Computed values

Formula  Space group  System  Method  Remark  Result
aluminum antimonide  -  Mg_Al, -1 charge state, 1 × 10²⁰ defects per cm³, excluding phonon scattering by free carriers  r2SCAN + T-matrix and Boltzmann transport  this method missed its lab check on dopants that give free carriers; the defect's scattering is probably a little low  lattice thermal conductivity at 300 K (free paths limited by boundaries to 20 nm) 4.91 W/(m K); lattice thermal conductivity at 300 K (free paths limited by boundaries to 100 nm) 11.3 W/(m K); lattice thermal conductivity at 300 K (free paths limited by boundaries to 1000 nm) 22.9 W/(m K)
regular Ga-O bond near the interface of Al2O3 on Ga-terminated GaAs(001)  -  0.6 Å into the amorphous Al2O3 from interface 1, the upper cation-terminated (001) face of GaAs against Al2O3, total charge 0, reaction: Ga-O + H2 → Ga-H + H-O  RPBE + transition-state theory with a kT/h prefactor  one path at one site in one model; not checked against measurements  log10 of the zero-point-corrected forward rate per second (at 125 °C) 0.7; log10 of the zero-point-corrected forward rate per second (at 400 °C) 5.9; log10 of the zero-point-corrected reverse rate per second (at 125 °C) 10.0; log10 of the zero-point-corrected reverse rate per second (at 400 °C) 11.4
single gas-phase pair of neutral Ca and Au atoms  -  lowest state identified, spin-unrestricted SCF  scalar-relativistic r2SCAN  -  net number of unpaired spins (2.2 Å apart) 1
amorphous HfO2 with 6.7 OH/nm²  -  reaction BuNH2 → C4H10N* + H* (by N-H scission; BuNH2 = butylamine), lateral cell area 1.19 nm², under 10 Pa of gas  transition-state theory on optB88-vdW//r2SCAN+rVV10  r2SCAN+rVV10 missed its lab check on sticking probabilities; a lower path may exist; one patch of a glass that a learned potential made; with estimated vibrations  log10 of the rate constant of the reaction from the adsorbed state in s⁻¹ (250 °C) 1.5
intermediate in the aqueous cleavage of the Ge-Ge bond of Ge(GeH3)(OH)2-GeH3 (a cluster model of germanium) by HF2⁻ with NH4⁺  -  3 further explicit waters, etchant at 1 mol/L, its parts already together, direct path with no adduct; at this point: with the bond broken and a new group on the center  ωB97M-V/SMD//B3LYP-D4  -  intrinsic atomic orbital charge on the central Ge 1.39 e; intrinsic atomic orbital charge on the leaving Ge -0.34 e; Ge-F Wiberg bond order (new bond) 0.61
single gas-phase pair of neutral Be and As atoms  -  lowest state found, φ defined by V(r) = (Z_1Z_2e²/4πε_0r)φ(r)  scalar-relativistic r2SCAN  not checked against measurements  screening function (0.1 Å apart) 0.486; screening function (0.125 Å apart) 0.422; screening function (0.15 Å apart) 0.367; screening function (0.2 Å apart) 0.278; screening function (0.25 Å apart) 0.215; screening function (0.3 Å apart) 0.173
Sn substituting for Ni at the Σ3 (112)[1-10] symmetric tilt grain boundary in CsCl-type NiAl  -  number of solute atoms per unit GB area = 1.24 nm⁻²  r2SCAN  not checked against measurements  segregation energy from the same sort of site in bulk NiAl (negative if bound) (most stable site) -0.76 eV
organosilicate glass (SiCOH) with CH3/Si = 1/3 (Si30C10O55H30 model)  -  reaction Si-CH3 + H2O → Si-OH + CH4 of one molecule with one Si-CH3 bond, at one 1.83 Å bond picked as typical, with the attacked Si bonded to O at 1.61, O at 1.62, O at 1.64 and C at 1.83 Å, and the leaving C to 3 H and 1 Si at angles of 110°, 111° and 112° to the bond  transition-state theory on r2SCAN+rVV10  not checked against measurements; the glass is a bond-switching model; may be several orders of magnitude too high; no tunnelling or back reaction  log10 of the rate constant in s⁻¹ (once the molecule is beside the bond, 25 °C) -21.6; log10 of the rate per bond in s⁻¹ (in equilibrium with the gas at 1 bar, 25 °C) -23.8
second intermediate in the aqueous cleavage of the Hf-O bond of Hf(OH)3-OSi(OH)3 (a cluster model of a silicate of Hf) by H3PO4  -  3 further explicit waters, etchant at 1 mol/L, a path on which the metal first binds the new group; at this point: with the bond whole and a new group other than water on the metal  B3LYP-D4/C-PCM  -  Hf-O distance (bond to the leaving group) 2.313 Å
amorphous In-Zn oxide (In:Zn = 1:1)  -  O atom (bonded to 2 In and 2 Zn; 3.09 Å from the defect) at interstitial H (charge -1; as H on metal; nearest metals Zn at 1.7 Å, Zn at 1.8 Å, In at 2.2 Å, Zn at 3.3 Å and Zn at 3.3 Å)  HSE06 on r2SCAN geometries  such values missed their lab check; a learned potential made the glass; usually not the lowest form at this charge; includes a lasting rearrangement of the glass  quadrupole coupling C_Q of ¹⁷O 3.37 MHz
monoclinic gallium oxide  -  Nb_Ga, lowest formation energy configuration for each q  HSE06  the supercell may bias an open shell's anisotropy; not checked against measurements  slope of the formation energy with tensile biaxial strain in the (001) plane (charge +1, Fermi level at the valence band top) -111 meV/%; slope of the formation energy with tensile strain under uniaxial stress along [100] (charge +1, Fermi level at the valence band top) -3 meV/%
gaseous CuCl(thf)⁺  -  doublet, cation of: chloro(tetrahydrofuran)copper  ωB97X-D3(BJ)  -  zero-point energy 3.296 eV
chlorinated rutile TiO2(110), with 2.6 terminal Cl and 2.6 bridging Cl per nm²  -  surface Ti atom (bonded to 5 O; 2.7 Å below the surface's top heavy atom; one of 3 alike)  r2SCAN ΔSCF on r2SCAN+rVV10 geometries  its lab check passed, but had no case like this; the substrate's Ti line converged slowly; less sure for a transition metal in a compound  core-level Ti 2p3/2 binding-energy shift (relative to the substrate's own line) -0.21 eV; initial-state part of the Ti 2p3/2 shift (relative to the substrate's own line) -0.35 eV; final-state (screening) part of the Ti 2p3/2 shift (relative to the substrate's own line) 0.14 eV
B3 aluminum phosphide  -  Co_Al, 1 × 10^20 defects per cm^3, each with charge -1 and 3 unpaired electrons, no phonon scattering by free carriers  HSE06 (partly with r2SCAN force constants) + T-matrix and Boltzmann transport  the same calculation in r2SCAN missed its lab check on dopants that give free carriers; the defect's scattering is probably a little low; leaves out scattering by the defect's spin or reorientation  lattice thermal conductivity at 200 K 95.0 W/(m K); lattice thermal conductivity at 400 K 49.4 W/(m K); lattice thermal conductivity at 600 K 33.7 W/(m K)
a free-standing (111) film of 5 cation layers cut from monoclinic (P21/c) Hf0.5Zr0.5O2  -  Hf and Zr in alternate planes, with 6 H2O taken up on each face per 49 Å² cell  r2SCAN+rVV10  not checked against measurements; some molecules are loosely bound and turn easily; sensitive to the arrangement of H  effective coordination number in cation layer 1 (counted from the face with the higher vacuum level) 6.8; effective coordination number in cation layer 2 (counted from the face with the higher vacuum level) 6.6; effective coordination number in cation layer 3 (counted from the face with the higher vacuum level) 6.7; effective coordination number in cation layer 4 (counted from the face with the higher vacuum level) 6.7; effective coordination number in cation layer 5 (counted from the face with the higher vacuum level) 6.8
monoclinic ZrO2  P21/c  W migration by the interstitial mechanism, path: the lowest for long-range travel along one line, charge +2  r2SCAN  a rival form or path lies close; not checked against measurements  lowest principal value of the saddle's elastic dipole less the ground state's orientation average (positive if it expands the crystal) -0.9 eV; middle principal value of the saddle's elastic dipole less the ground state's orientation average (positive if it expands the crystal) 9.0 eV; highest principal value of the saddle's elastic dipole less the ground state's orientation average (positive if it expands the crystal) 15.6 eV